Compound	Case	Functional	Remark	Result
amorphous Y2Si2O7	one N2 molecule, at one cell's lowest site, centred 2.39 Å from the nearest atom of the undisturbed glass, closest contact N to O 2.54 Å, at rest	r2SCAN+rVV10	a learned potential made the glass	Bader charge of the molecule -0.08 e; bond length in the molecule 1.113 Å; largest displacement of an atom of the glass 0.20 Å; strain energy of the glass 0.22 eV
silicon-rich hydrogenated amorphous silicon nitride (SiN:H) with 13% H (modelled as Si52N56H16)	one NH3 molecule, at one cell's lowest site, centred 2.31 Å from the nearest atom of the undisturbed glass, closest contact N to Si 1.99 Å, at rest	r2SCAN+rVV10	the glass is a bond-switching model; for the intact gas, which may also react with the glass	Bader charge of the molecule 0.00 e; longest bond length in the molecule 1.029 Å; largest displacement of an atom of the glass 0.34 Å; strain energy of the glass 0.75 eV
organosilica glass (SiCOH) with equimolar CH3 and Si (model composition Si22C22O33H66)	one Cl2 molecule, most stable site in a single supercell, center 2.24 Å from the nearest unperturbed host atom, shortest guest–host distance d(Cl–O) = 2.68 Å, static	r2SCAN+rVV10	the glass is a bond-switching model; for the intact gas, which may also react with the glass	Bader charge of the molecule -0.05 e; bond length in the molecule 2.000 Å; largest displacement of an atom of the glass 1.24 Å; strain energy of the glass 0.20 eV
amorphous Nb2O5	one triplet O2 molecule, at one cell's lowest site, centred 2.87 Å from the nearest atom of the undisturbed glass, closest contact O to O 2.92 Å, at rest	r2SCAN+rVV10	a learned potential made the glass; the search can miss sites where the gas takes an electron or reacts	Bader charge of the molecule -0.03 e; share of the free molecule's spin that stays on it 0.99; bond length in the molecule 1.224 Å; largest displacement of an atom of the glass 0.06 Å; strain energy of the glass 0.01 eV
As2Se3 (amorphous)	one H2O molecule, saddle-point configuration at one amorphous cell's bottleneck, nearest atom 2.07 Å from the bottleneck center in the gas-free matrix, minimum penetrant–matrix distance H–Se 2.15 Å	r2SCAN+rVV10	a learned potential made the glass; one of the path's saddles is unconfirmed, so the barrier may be too low; a lower path may be missing	Bader charge of the molecule -0.06 e; longest bond length in the molecule 0.985 Å; largest displacement of an atom of the glass 0.98 Å; strain energy of the glass 0.60 eV
amorphous GeS2	one CH4 molecule, at one cell's bottleneck, centred 2.28 Å from the nearest atom of the undisturbed glass, closest contact H to S 2.67 Å, at the transition state	r2SCAN+rVV10	a learned potential made the glass; what the saddle joins is unconfirmed; the barrier is only a lower bound for its path; one of the path's saddles is unconfirmed, so the barrier may be too low	Bader charge of the molecule -0.02 e; longest bond length in the molecule 1.092 Å; largest displacement of an atom of the glass 0.93 Å; strain energy of the glass 0.69 eV
GeSe (amorphous)	one H2 molecule, saddle-point configuration at one amorphous cell's bottleneck, nearest atom 2.4 Å from the bottleneck center in the gas-free matrix, minimum penetrant–matrix distance H–Se 2.49 Å	r2SCAN+rVV10	a learned potential made the glass; the top is approximate, as no saddle converged	Bader charge of the molecule -0.05 e; bond length in the molecule 0.749 Å; largest displacement of an atom of the glass 0.46 Å; strain energy of the glass 0.15 eV
GeO2 (amorphous)	one HF molecule, most stable site in a single supercell, center 2.54 Å from the nearest unperturbed host atom, shortest guest–host distance d(H–O) = 1.59 Å, static	r2SCAN+rVV10	a learned potential made the glass	Bader charge of the molecule -0.04 e; bond length in the molecule 0.971 Å; largest displacement of an atom of the glass 0.35 Å; strain energy of the glass 0.17 eV
amorphous TiSi2O6	one CH4 molecule, at one cell's bottleneck, in a ring of 2 Ti, 5 Si and 7 O atoms, centred 1.8 Å from the nearest atom of the undisturbed glass, closest contact H to O 1.99 Å, at the transition state	r2SCAN+rVV10	a learned potential made the glass; bonds of the glass change; a lower path may be missing	Bader charge of the molecule 0.02 e; longest bond length in the molecule 1.097 Å; largest displacement of an atom of the glass 1.00 Å; strain energy of the glass 1.00 eV
low-density amorphous form of SiO2	one NO molecule, saddle-point configuration at one amorphous cell's bottleneck, nearest atom 3.23 Å from the bottleneck center in the gas-free matrix, minimum penetrant–matrix distance N–O 3.22 Å	r2SCAN+rVV10	the glass is a bond-switching model; the search can miss sites where the gas takes an electron or reacts; the top is approximate, as no saddle converged	Bader charge of the molecule 0.00 e; share of the free molecule's spin that stays on it 0.99; bond length in the molecule 1.165 Å; largest displacement of an atom of the glass 0.01 Å; strain energy of the glass 0.00 eV